Computed values

compound & system & method & H-O distance at the transition state (a bond that the reaction forms) [Å] & H-C distance at the transition state (a bond that the reaction forms) [Å] & Al-O distance at the transition state (a bond that the reaction forms) [Å] & O-H distance at the transition state (a bond that the reaction breaks, shorter of two) [Å] & O-H distance at the transition state (a bond that the reaction breaks, longer of two) [Å] & Al-C distance at the transition state (a bond that the reaction breaks) [Å] \\
\hline
OH-terminated α-cristobalite SiO$_2$(101), 4.9 single SiOH/nm² & reaction O-AlMe2* + H2O + H2O → O-AlMe(OH)* + CH4 + H2O (co-reactant's ligand exchange; following O-H* + AlMe3 → O-AlMe2* + CH4; the grafted Al is bonded to one O and one OH of the surface), in-plane supercell area 1.63 nm² & r²SCAN+rVV10 & 1.00 & 1.49 & 1.80 & 1.17 & 1.68 & 2.08 \\